First-principles data

Q: What does MS2 give for Cd7SSe2Te4 (Cm, no. 8) (+1.6% biaxial strain in the (001) plane)?
A: The calculated band gap is 0.7 eV.

Q: What does DFT (PBE) give for NbMnFe4 (P-6m2)?
A: The net moment is 1.6 μB/atom.

Q: What does SCAN give for L11 CuPt?
A: The density of states within about 0.2 eV of the Fermi level is 0.393 states/eV per atom and the mean Fermi velocity is 7.873 10⁵ m/s.

Q: What does r2SCAN meta-GGA give for AgGaSSe (I212121, no. 24) (-3% biaxial strain in the (001) plane)?
A: The volume is 23 Å³/atom.